Simulation summary

Task: estimate the rev-vdW-DF2 result for dissociation of adsorbed H2O2 into 2 adsorbed OH on Ir(111) at an O precoverage of 9.7 nm⁻² (periodic surface cell of 1.03 square nanometres) (remark: this method missed its lab check on clean surfaces' barriers; the layer rearranges into a higher form than its reference, and a lower one may exist; a structure isn't fully relaxed; the search may have missed a lower arrangement of the layer).
Answer: barrier height from the adsorbed reactant to the transition state 0.21 eV and transition-state energy relative to the separately adsorbed products 1.88 eV

Task: estimate the r2SCAN+rVV10//rev-vdW-DF2 result for the reaction MoCp(CO)2(NO)* → Mo(CO)2(NO)* + (Cp)* on Mo(111) (remark: the same calculation in rev-vdW-DF2 missed its lab check; an adsorbate's ring lies on the surface, and has nearly left its metal; it probably has a faster way to split).
Answer: barrier height from the adsorbed reactant to the transition state 0.84 eV